First-principles data

Compound; Space group; System; Theory; Remark; Result
4H-silicon carbide; P6_3mc, #186; germanium-for-silicon substitution adjacent to a boron-for-carbon substitution, 4H polytype, charge +1, spin 1, on the hexagonal site of Si and the quasi-cubic site of C, about C1 symmetry, nucleus: Si with 3 C at 1.87 to 1.88 Å and 1 B at 2.00 Å, 2.0 Å from the atom with the most spin; PBEsol on HSE06 geometries; "the ground state is unsure; the isotropic part lacks core polarization"; "isotropic ²⁹Si hyperfine coupling a -3.58 MHz; axial ²⁹Si hyperfine coupling b (A∥ = a + 2b) -5.76 MHz"
initially bare HfN(100), after adsorbing 4.9 F per nm²; -; 0.81 nm² cell; rev-vdW-DF2//r2SCAN+rVV10; r2SCAN+rVV10's magnetism here may be an artefact; "work function 5.32 eV; change in work function from the unmodified surface 2.48 eV"
copper dialuminide; I4/mcm, #140; suspended (101)-oriented film, 0.75 nm in thickness,, 12 atomic layers, both faces Al-terminated and cut 0.34 Å above the next Cu layer, with 4.3 Cl atoms/nm² adsorbed in an ordered layer on the top face; DFT (r2SCAN); this method missed its lab check on elements' work functions; work function (mean of the top and bottom faces) 4.65 eV
zinc blende AlN with Si on 2.08% of the cation sites and C on 2.08% of the anion sites; -; stress-free, one quasi-random Al47SiCN47 cell; DFT (r2SCAN); not checked against measurements; lattice constant a 4.370 Å
hydroxylated α-Al2O3(0001) (15.3 bridging OH/nm²); -; ordered monolayer of the silanetriol C6H7F9O3Si (O-H* + R-Si(OH)3 → O-Si(OH)2R* + H2O, R = 1H,1H,2H,2H-perfluorohexyl), 3.41 molecules per nm², 2 per cell; rev-vdW-DF2; the silanes aren't cross-linked; "number of gauche bonds in the tails 0 per cell; mean number of bonds to the surface 1 per molecule; mean bond length from the molecule's Si to the surface's O 1.64 Å"
transition state for conversion of SiHClF2 and HF into SiHF3 and HCl by homogeneous vapor-phase protonolysis; -; singlet path; ωB97X-D3(BJ); -; "magnitude of the imaginary frequency 348 cm-1; total Hirshfeld charge on the first reactant's atoms -0.10 e"
hexagonal wurtzite Al0.67Sc0.33N(0001) slab between the Ti-terminated (111) surfaces of two TiN electrodes shorted together; -; 8 cation planes thick, ordered alloy with zigzag chains of the rarer cation, rock-salt TiN strained to fit the film, abrupt single-domain model, with W in place of the metal of the electrode's first plane at its top interface, polarized toward the top interface; PBEsol on r2SCAN+rVV10 geometries; "not checked against measurements; the electrode is strained by up to 5.6%; an electrode reconstructed"; shift of the top interface's electron barrier from the unmodified interface's -0.32 eV
pristine Au(111); -; ordered monolayer of the carboxylic acid C7HF5O2 (R-COOH → RCOO* + ½ H2, R = pentafluorophenyl), 3.43 molecules per nm², 2 per cell; rev-vdW-DF2; "this kind of calculation missed its lab check; such changes were mostly too negative; without the herringbone reconstruction"; change in work function on coating 0.83 eV
gallium phosphide; -; antimony-for-gallium substitution, net spin 0 μB at charge 0 and 1 μB at charge -1; DFT (r2SCAN); "one charge would lose its carrier to a band; from an extrapolated curve; such barriers missed their lab check, and real ones can be far lower"; Marcus capture barrier (electron capture at charge 0) 0.07 eV
MoF6* + B* → MoF5* + BF* on Mo(321) (16.2 B/nm² precoverage); -; 1.11 nm² cell; harmonic transition-state theory on RPBE//rev-vdW-DF2; "the search may have missed a lower arrangement of the layer; may be too fast, as any rise to the separated fragments isn't counted"; "log10 of the forward rate constant in s⁻¹ (200 °C, per site at unit coverages) 1.3; log10 of the forward rate constant in s⁻¹ (300 °C, per site at unit coverages) 3.5; log10 of the forward rate constant in s⁻¹ (400 °C, per site at unit coverages) 5.0"
amorphous InGaZnO4 quenched at 3 K/ps; -; "O atom (neighbours Ga at 1.83 Å (which has 4 O), Zn at 1.98 Å (5 O), Zn at 2.02 Å (4 O), In at 2.24 Å (6 O); 2.24 Å from the defect) at an O vacancy (charge +2; the missing O was bonded to 2 Ga and 2 Zn; nearest metals Ga at 2.1 Å, Zn at 2.2 Å, Zn at 2.3 Å, Ga at 2.4 Å and In at 3.4 Å), 1 eV broadening, energy scale calibrated to ZnO's measured peak"; LAK with a full core hole on r2SCAN geometries; "not checked against measurements; a learned potential made the glass"; "peak cross-section of the O K-edge absorption (1st of 4 peaks) 0.98 Mb; peak cross-section of the O K-edge absorption (2nd of 4 peaks) 0.67 Mb; peak cross-section of the O K-edge absorption (3rd of 4 peaks) 0.58 Mb; peak cross-section of the O K-edge absorption (4th of 4 peaks) 0.77 Mb"
tungsten; Im-3m, #229; kink in a step parallel to the [1-11] direction on the (110) facet, unreconstructed, from the vicinal (13 11 -4) surface with kinks 9.1 Å apart and terraces 9.3 Å wide; DFT-PBEsol; -; "lowering of the kink energy by relaxation 230 meV; number of missing neighbours per kink (within 3.28 Å, beyond the straight step's) 1.33"